First-principles data

Si1 Sn2 (space group I41/amd) / DFT-PBE (remark: doubtful: it includes the strain energy of another functional's geometry) / energy of mixing from Sn and Si in the I41/amd structure 100.4 meV/atom